DFT results

Calculations on rorisite (calcium chlorofluoride) with r²SCAN yield a density-of-states mass of conduction electrons of 0.69 mₑ, a CB effective density of states at 300 K of 1.4e+19 cm⁻³, a splitting between the lowest and second-lowest conduction bands of 0.85 eV, a hole eff. mass of 7.7 mₑ, a m*_DOS,h of 17 mₑ and a valence band effective density of states Nv at 300 K of 1.8e+21 cm⁻³. With r²SCAN, we obtain for Rh8InSb2 (Immm) a CIELAB lightness L* of 84, a colour parameter a* of 1, a CIE 1976 b* coordinate of 1 and a CIELAB chroma C* of 1.